{"compound": "GaAlSb2", "space_group": "P-4m2", "system": "Rh on Ga's site, an ordered alloy", "method": "HSE06", "remark": "a charge may not be stable", "lowest stable charge [e]": -2}
{"compound": "HfF₄(100) with a single extra HfF₄ formula unit", "system": "reaction HfI2* + 2 F* → HfF2I2(g) at the added Hf atom (originally bonded to 6 F), 1.52 nm² cell", "method": "ωB97M-V//r²SCAN+rVV10", "remark": "not checked against measurements", "desorption energy of the etch product [eV]": 2.06}